Calculated properties

self-trapped holes (a peroxide at charge +2) in amorphous In-Zn oxide (In:Zn = 5:1), Fermi level set to the conduction-band minimum, against the perfect film; DD-PBE0 (remark: a learned potential made the glass; not checked against measurements, and a related check on crystals missed); standard deviation over sites at the top of the valence band of the formation energy (charge +2): 0.53 eV